Computed values

W5NiIr4 (P4/m, no. 83) | r²SCAN | net magnetization 0.00 μB/atom
FeMoO3 (P-1, no. 2) | r2SCAN+U (remark: the magnetic order is undecided) | net magnetization 0.00 μB/atom
Mn4GeSi3 (P2_1, no. 4) | r²SCAN | net magnetization 1.03 μB/atom
K2(NO3)(N3) (Amm2, no. 38) | r2SCAN+rVV10 | net magnetization 0.00 μB/atom
Cu3GaS4 (P3m1, no. 156) | r²SCAN | net magnetization 0.00 μB/atom
Tb2Al (Pnma, no. 62) | r²SCAN (remark: 4f moments left out) | net magnetization 0.00 μB/atom
CdV2O6 (Cmce) | r2SCAN+D4 | net magnetization 0.00 μB/atom
HfVO3 (R-3, no. 148) | r2SCAN+U | net magnetization 0.00 μB/atom
Co4Be17Al3 (P-4m2, no. 115) | r²SCAN | net magnetization 0.00 μB/atom
WN2 (Fd-3m, no. 227) | HSE | net magnetization 0.00 μB/atom
HgV2O6 (C2/m) | r²SCAN | net magnetization 0.00 μB/atom
Sc2OS (P-3m1, no. 164) | r²SCAN (remark: the magnetic order is undecided) | net magnetization 0.20 μB/atom
K3BaHf2W2O12 (P-4m2, no. 115) | r²SCAN | net magnetization 0.00 μB/atom
GeAs2 (P-42_1m, no. 113) | r²SCAN | net magnetization 0.00 μB/atom
Ni10Si3O16 (R-3m, no. 166) | r²SCAN | net magnetization 0.00 μB/atom
Tl2PtAs4Se8 (P-1, no. 2) | r2SCAN+rVV10 | net magnetization 0.00 μB/atom
La2ScAlO6 (P2_1/c, no. 14) | r²SCAN | net magnetization 0.00 μB/atom
CuPdO2 (Pmmm, no. 47) | r²SCAN | net magnetization 0.00 μB/atom
Al5BiSb4 (R3m, no. 160) | HSE06+D3 | net magnetization 0.00 μB/atom
Mn2Co4InSn (R-3m) | r²SCAN | net magnetization 1.34 μB/atom
BaBi3O4SeI (P4/nmm, no. 129) | r²SCAN | net magnetization 0.00 μB/atom
Li2Zn2InGaP4 (Pmm2, no. 25) | r²SCAN | net magnetization 0.00 μB/atom
Li2SnF6 (P-31m, no. 162) | r²SCAN | net magnetization 0.00 μB/atom
Ba2La2MgTi3O12 (R-3, no. 148) | r²SCAN | net magnetization 0.00 μB/atom
Hf2Zr2Ta2O13 (C2/m, no. 12) | r²SCAN | net magnetization 0.00 μB/atom
BeSiP2 (I-42d) | r²SCAN | net magnetization 0.00 μB/atom
Ta3Si2N6 (R-3m, no. 166) | r2SCAN+D4 | net magnetization 0.00 μB/atom
K2GaVO4 (Pbca, no. 61) | r2SCAN+U (remark: the magnetic order is undecided) | net magnetization 0.25 μB/atom
ZnBeSiO4 (R3, no. 146) | r²SCAN | net magnetization 0.00 μB/atom
CdSb2Se2S2 (R-3m, no. 166) | r2SCAN+D4 | net magnetization 0.00 μB/atom
CaPt2AuB (P4/nmm) | r²SCAN | net magnetization 0.00 μB/atom
HgTaHS2 (P-6m2, no. 187) | r2SCAN+rVV10 | net magnetization 0.00 μB/atom